Simulation summary

[HSE06] Rb₂ZrCl₂I₄ (C2/m, no. 12): mean atomic volume = 40.3 Å^3/atom